Calculated properties

| Crystal | Space group | Case | Method | Remark | Lowest charge state that is stable [e] |
|---|---|---|---|---|---|
| zinc-blende AlP | F-43m | Gd on Al's site | DD-RSH-CAM | - | 0.00 |
| Al3InAs4 | P-43m | interstitial Ru atom (Ru_i), an ordered alloy | DFT-HSE06 | a lower state may be missing; a charge may not be stable; this method missed its lab check | -2 |